{"formula": "LaPt4Ni", "sg": "P-31m", "case": "neutral vacancy on the platinum sublattice (VPt) (8-fold site), vs. pure elements, 36 atoms/cell", "xc": "hybrid DFT (HSE06)", "remark": "doubtful: it includes the strain energy of another functional's geometry", "E_f [eV]": 2.31}
{"formula": "Cd5HgS3Se3", "sg": "P3m1", "case": "neutral cadmium interstitial (Cd_i), vs. pure elements, 36 atoms/cell", "xc": "DFT (r2SCAN)", "E_f [eV]": 0.72}
{"formula": "Ba4PtAg2", "sg": "P-1", "case": "neutral vacancy on the barium sublattice (VBa) (next to 3 Ag and 2 Pt), vs. pure elements, 35 atoms/cell", "xc": "DFT-PBEsol", "E_f [eV]": 2.32}
{"formula": "Ti4MoC4N", "sg": "R-3m", "case": "neutral H interstitial, 40-atom cell, from the pure elements", "xc": "OFR2", "remark": "doubtful: it includes the strain energy of another functional's geometry", "E_f [eV]": 1.27}
{"formula": "HfAuIn", "sg": "I4/mmm", "case": "neutral In-on-Hf antisite, 30-atom cell, from the pure elements", "xc": "DFT-PBEsol", "E_f [eV]": 0.91}
{"formula": "ScVP2O8", "sg": "C2/m", "case": "neutral vanadium interstitial, vs. pure elements, 36 atoms/cell", "xc": "r2SCAN+D3(BJ)", "E_f [eV]": 0.24}
{"formula": "Ga4B3P7", "sg": "Cm", "case": "neutral vacancy on the phosphorus sublattice (VP) (site 5 of 7), vs. pure elements, 42 atoms/cell", "xc": "DFT (r2SCAN)", "E_f [eV]": 3.05}
{"formula": "Zr3TiN4", "sg": "Cmmm", "case": "neutral N vacancy (next to 1 Ti and 5 Zr), 32-atom cell, from the pure elements", "xc": "PET-OMat-S (machine-learned potential)", "E_f [eV]": 3.24}
{"formula": "Mg3Zn5O8", "sg": "Pm", "case": "neutral O vacancy (site 4 of 8), 32-atom cell, from the pure elements", "xc": "DFT-PBEsol", "E_f [eV]": 3.90}
{"formula": "InGaAl2N4", "sg": "C2/m", "case": "neutral gallium-on-indium antisite defect (GaIn), vs. pure elements, 32 atoms/cell", "xc": "optB88-vdW", "remark": "doubtful: it includes the strain energy of another functional's geometry", "E_f [eV]": -1.34}
{"formula": "VWN2", "sg": "P3m1", "case": "neutral vacancy on the tungsten sublattice (v_W) (site 1 of 3), vs. pure elements, 48 atoms/cell", "xc": "DFT (r2SCAN)", "E_f [eV]": 0.78}
{"formula": "Sr2CuNi3Sb4", "sg": "P-4m2", "case": "neutral C interstitial, 30-atom cell, from the pure elements", "xc": "DFT (r2SCAN)", "E_f [eV]": 2.61}
{"formula": "Ga6Al2P5Sb3", "sg": "R3m", "case": "neutral Ga-on-Al antisite (site 2 of 2), 48-atom cell, from the pure elements", "xc": "r2SCAN+D4+SOC", "remark": "doubtful: it includes the strain energy of another functional's geometry", "E_f [eV]": 0.10}
{"formula": "Ca4Bi6O13", "sg": "Amm2", "case": "neutral Li interstitial, 46-atom cell, from the pure elements", "xc": "SevenNet-0 (machine-learned potential)", "E_f [eV]": -1.25}
{"formula": "LaYFe2CGe2", "sg": "Cm", "case": "neutral vacancy on the germanium sublattice (VGe) (site 1 of 2), vs. pure elements, 28 atoms/cell", "xc": "MACE-MPA-0 (machine-learned potential)", "E_f [eV]": 2.72}
{"formula": "HfZrMoIr", "sg": "F-43m", "case": "neutral molybdenum-on-hafnium antisite defect (MoHf), vs. pure elements, 32 atoms/cell", "xc": "DFT-PBEsol", "E_f [eV]": 0.69}
{"formula": "Mg2CdZn2O5", "sg": "C2", "case": "neutral vacancy on the zinc sublattice (VZn), vs. pure elements, 30 atoms/cell", "xc": "BLYP", "remark": "doubtful: it includes the strain energy of another functional's geometry", "E_f [eV]": 6.19}
{"formula": "TiAl5", "sg": "Cmmm", "case": "neutral vacancy on the titanium sublattice (VTi), 36-atom host supercell, Al-rich regime", "xc": "DFT (r2SCAN)", "E_f [eV]": 0.14}
{"formula": "RbZn4P3", "sg": "R-3m", "case": "neutral P vacancy (4-fold site), 32-atom cell, from the pure elements", "xc": "DFT-PBEsol", "remark": "doubtful", "E_f [eV]": 1.90}
{"formula": "Ru2Co3Al5", "sg": "P4/mmm", "case": "neutral ruthenium-on-cobalt antisite defect (RuCo) (14-fold site), vs. pure elements, 40 atoms/cell", "xc": "GAM", "remark": "doubtful: it includes the strain energy of another functional's geometry", "E_f [eV]": -0.32}
{"formula": "Mg14CuAl", "sg": "P-6m2", "case": "neutral vacancy on the magnesium sublattice (VMg) (next to 2 Al and 10 Mg), vs. pure elements, 48 atoms/cell", "xc": "DFT (r2SCAN)", "remark": "doubtful", "E_f [eV]": 0.94}
{"formula": "Hf5CuSb3", "sg": "P63/mcm", "case": "neutral Hf-on-Cu antisite, 36-atom cell, from the pure elements", "xc": "PET-OMat-S (machine-learned potential)", "E_f [eV]": 2.57}
{"formula": "LiSrP", "sg": "P4/nmm", "case": "neutral Sr vacancy, 24-atom cell, from the pure elements", "xc": "DFT (r2SCAN)", "E_f [eV]": 4.13}
{"formula": "Na2LiTlCl6", "sg": "R3", "case": "neutral Na vacancy (site 2 of 2), 40-atom cell, from the pure elements", "xc": "DFT-PBEsol", "E_f [eV]": 4.96}